Calculated properties

According to MACE-MPA-0 (machine-learned potential), LaRuIrAsP (C2221) (remark: doubtful: it relaxed to a cell whose proportions differ from the given one's by over 8%) has a transverse elastic wave velocity in the polycrystal of 2.015 km/s and a ΘD (elastic) of 255.5 K.

According to PBEsol, Sn_Si in SrRhCoSi2 (I-4m2, no. 119) (substituted fraction x = 1/10) has a density of states within about 0.4 eV of the Fermi energy of 0.465 states/eV per atom.

At the HSE06 level, a (010)-oriented film of Nb3MoRu2 (thickness ≈ 13 Å, indexed as {110} in the underlying cubic cell, Ir substituted for the outermost Ru) shows a theoretical energy band gap of 0.00 eV.

According to PBEsol+D3, the MgCd2S2Se (100) surface (Imm2, no. 44) (slab thickness = 10.4 Å) (remark: doubtful: it includes the strain energy of another functional's geometry) has a specific surface energy of 0.68 J/m².

At the OFR2 level, Ba5SrTiO8 (Immm, no. 71) (remark: doubtful: it includes the strain energy of another functional's geometry) shows a heat of formation of -2.79 eV/atom.

According to rVV10, a 2D sheet of CrMn3Te8 (R-3m, no. 166) (2 layers thick) has a density of states within about 0.2 eV of the Fermi energy of 0.393 states/eV per atom, a spin polarisation in the vicinity of the Fermi level of 24.59 % and a largest local spin magnetic moment μ_spin of 3.110 μ_B.

At the HSE06 level, Na3Tl2Br5 (C2/m, no. 12) shows a minimum atomic pair distance r_min of 2.849 Å.

According to HSE06, the CaLa2ZrO6 (10-10) surface (R-3, no. 148) (slab thickness = 3.4 Å) has an EA of 1.41 eV.

At the SOGGA level, the YNi4As2 (001) surface (P42/mnm, no. 136) (slab thickness = 9.3 Å) (remark: doubtful: it includes the strain energy of another functional's geometry) shows a specific surface energy of 1.90 J/m².

At the HSE06 level, Cd_In (site 2 of 2) in In3GaAs2Sb2 (Amm2, no. 38) (substituted fraction x = 1/12) (remark: doubtful: it includes the strain energy of another functional's geometry) shows an energy of substitution of 0.85 eV.

According to BEEF-vdW, ScGaAl8N10 (Cm, no. 8) has an energy of mixing ΔE_mix (reference states: GaAl4N5 and ScAl4N5, both in space group Imm2) of 3.195 meV atom⁻¹.

At the r2SCAN level, a neutral S vacancy (site 7 of 8) in a sheet of SnTiNb2S8 (36-atom cell) shows a thickness t measured between outermost atomic centres of 3.253 Å, an average outward breathing displacement of the defect's nearest neighbours of 0.531 Å and a maximum displacement of a host atom from its unrelaxed position of 0.618 Å.